Within HSE06, In1 N2 Sc1 [#38] is found to have a calculated minimum direct band gap of 2.211 eV.

Ga5 In1 P7 Sc1 [#160] was studied in HSE06, where its calculated minimum direct band gap equals 2.021 eV and its hole effective mass (harmonic mean over directions) equals 0.392 m0.

Within HSE12s, Al1 B1 N1 P1 [#26] ((001) plane strained biaxially by +3%, remaining dimensions unchanged) is found to have a calculated minimum direct band gap of 1.467 eV.

Within MVS, Al1 As1 Ga1 Sb1 [#26] ((100) plane strained biaxially by +1%, remaining dimensions unchanged) is found to have a calculated minimum direct band gap of 1.204 eV.